compound & case & theory & remark & result \\
\hline
monoclinic HfO$_2$ & $\mathrm{Ta_{Hf}}$-$\mathrm{Ca_{Hf}}$ complex, charge 0, spin 1/2, about C1 symmetry, nucleus: Ta with 7 O at 1.87 to 2.24 Å, part of the defect, 3.85 Å from the atom with the most spin & DD-PBE0 on HSE06 geometries & transition-metal guests' couplings missed their lab check; this charge is never the stable one; the PAW potential made test molecules' isotropic parts too large; the isotropic part lacks core polarization & A$_{iso}$(¹⁸¹Ta) -0.36 MHz \\
interstitial O$_2$ in amorphous In-Zn-O (In:Zn = 2:1) & - & HISS & a learned potential made the glass; not checked against measurements, and a related check on crystals missed & s.d. of the 0/-1 charge transition level (CTL) among sites beside voids 0.30 eV \\
α-Al$_2$O$_3$ & $\mathrm{C_{Al}}$ center, N↑ − N↓ equivalent to 1 μB at q = 0 and 0 μB at q = -1 & r2SCAN & it has rearranged away from the named sites & ΔQ in the one-dimensional configuration coordinate diagram (0/-1) 2.53 amu^½ Å; maximum ionic displacement between the 0 and -1 charge states 0.33 Å \\
Pca2₁ HfO$_2$ with 12.5% Ce on the cation sites & (001) film, in-plane biaxial strain 0%, a single quasi-random Hf$_{28}$Ce$_4$O$_{64}$ configuration & LDA & not checked against measurements & calculated band gap E$_g$ (counting any defect levels) 2.08 eV \\
H$_3$PO$_4$-mediated Zr–O bond scission in the ZrO$_2$ model cluster Zr(OH)$_3$-OZr(OH)$_3$ in water & 6 additional explicit water molecules, 1 M etchant, pathway in which the metal first binds the incoming group & r²SCAN-D4/SMD//B3LYP-D4 & this method missed its lab check; the change with temperature is unreliable; the metal has fewer neighbors than in many solids, so may react far more easily than its film; the metal may hold too few waters; ωB97M-V's barriers on metals are below measured ones; forms with a further bridge, which can be much lower, were left out & decadic logarithm of the Eyring–Polanyi rate per bond in s⁻¹ at 80 °C with etchant at 1 mol dm⁻³ 4.3; decadic logarithm of the Eyring–Polanyi rate per bond in s⁻¹ at 160 °C with etchant at 1 mol dm⁻³ 6.1 \\
CH$_3$CH$_2$OH(ads) → CH$_3$CH$_2$O(ads) + H(ads) on Mo(110) at a C$_6$H$_6$ precoverage of 1.7 nm⁻² & 1.75 nm² surface supercell & r²SCAN+rVV10//rev-vdW-DF2 & the same calculation in rev-vdW-DF2 missed its lab check on clean surfaces' barriers & intrinsic activation energy of the surface step, from the adsorbed reactant 0.12 eV; E$_a$ of the reverse step, with the products adsorbed apart as the reference 1.92 eV \\
zinc-blende CdTe & $\mathrm{Mo_{Cd}}$ center & r²SCAN+rVV10 with HSE06 band edges & spin-orbit coupling matters here, and is left out; less sure for a partly filled d or f shell & trap level E$_t$ − E$_v$ (2+/+) 0.55 eV; trap depth E$_c$ − E$_t$ (2+/+) 1.02 eV \\
La$_2$O$_3$(0001) (hexagonal phase, clean surface) & C atom (bonded to O and Mo; one of 4 alike) of intact adsorbed Mo(CO)6, at a coverage of 0.83/nm² & HSE06 ΔSCF on r²SCAN+rVV10 geometries & its lab check passed, but had no case like this; a bond of the surface opens; a little less sure, as it converged slowly & C 1s binding energy (referenced to the vacuum level of the adsorbate-free surface, calibrated to one measured line) 291.54 eV \\